Br4Cl2InRbSn (No. 5), biaxial ε_∥ = -0.8%, (001) plane | DFT (r2SCAN) | energy relative to the unstrained structure 0.366 meV/atom | average in-plane stress (σ_xx + σ_yy)/2 (tensile > 0) -0.196 GPa